Simulation summary

Co at the Al position (Co_Al) in wurtzite AlN (space group P6₃mc, No. 186) (neutral charge state, spin moment 4 μB, defect density 1×10²⁰ cm⁻³, orientationally averaged) was studied in r2SCAN + T-matrix and Boltzmann transport (remark: this method missed its lab check; leaves out scattering by the defect's spin or reorientation), where its lattice thermal conductivity κL at 200 K equals 272 W/mK, its lattice thermal conductivity κL at 400 K equals 132 W/mK and its lattice thermal conductivity κL at 600 K equals 90.2 W/mK.
Within HSE06 (partly with r2SCAN force constants) + Boltzmann transport (3- and 4-phonon and isotope scattering), zinc-blende Ge₀.₅Si₀.₅ (ordered structure model) (remark: not checked against measurements; the real, disordered material conducts heat much less well) is found to have a lattice thermal conductivity κL at 200 K of 201 W/mK, a lattice thermal conductivity κL at room temperature of 133 W/mK, a lattice thermal conductivity κL at 400 K of 99.2 W/mK and a lattice thermal conductivity κL at 600 K of 64.3 W/mK.